First-principles data

4H-SiC (space group P63mc), Be on Si's site next to interstitial O, 4H polytype, charge 0, on the Si site with 4 C at 1.89 to 1.90 Å, atom: Be with 1 O at 1.50 Å and 2 C at 1.71 Å, part of the defect | r2SCAN ΔSCF (remark: such values missed their lab check, which had only other elements) | Be 1s binding energy minus that of beryllium substituting for silicon in charge state -2: 1.64 eV